gaseous ZnEtPh, name: ethyl(phenyl)zinc | B2GP-PLYP-D3(BJ)//ωB97X-D3(BJ) (remark: not checked against measurements) | vertical ionization potential: 8.92 eV | adiabatic ionization energy: 8.33 eV
gaseous MgCp, name: (cyclopentadienyl)magnesium | ωB97M-V//ωB97X-D3(BJ) (remark: not checked against measurements) | vertical ionization potential: 6.60 eV | adiabatic ionization energy: 6.44 eV | electron affinity (vertical): 0.79 eV | electron affinity E(optimized neutral) − E(optimized anion): 1.05 eV | E(neutral) − E(anion) at the anion's equilibrium geometry: 1.89 eV